Computed values

hybrid DFT (HSE06) run on •Si≡Si3 defect near the HfO2/Si(001) interface, 0.6 Å into the Si from interface 1, the upper (001) face of Si against HfO2, total charge 0, reaction: Si• + NH3 → Si-NH2 + H (remark: one path at one site in one model; the bonds that change differ from those named; the released atom ends up bonded, not free; the products have a lower arrangement; not checked against measurements) finished: final-state energy relative to the isolated neutral dangling bond and gas-phase NH3 = 0.89 eV
hybrid DFT (HSE06) run on dangling bond of O3≡Si• type near the SiO2/Si0.5Ge0.5(001) interface (Si0.5Ge0.5 strained to Si), 3.6 Å into the amorphous SiO2 from interface 2, total charge 0, reaction: Si• + NH3 → Si-NH2 + H (remark: one path at one site in one model; the bonds that change differ from those named; an end point may not be fully relaxed; the products have a lower arrangement; not checked against measurements) finished: final-state energy relative to the isolated neutral dangling bond and gas-phase NH3 = -0.02 eV
hybrid DFT (HSE06) run on Si DB backed by three Si atoms near the Si(001)/SiO2 interface, interface model 3, 0.8 Å into the Si from interface 2, total charge 0, reaction: Si• + NH3 → Si-NH2 + H (remark: one path at one site in one model; the bonds that change differ from those named; the released atom ends up bonded, not free; the products have a lower arrangement; not checked against measurements) finished: final-state energy relative to the isolated neutral dangling bond and gas-phase NH3 = 0.70 eV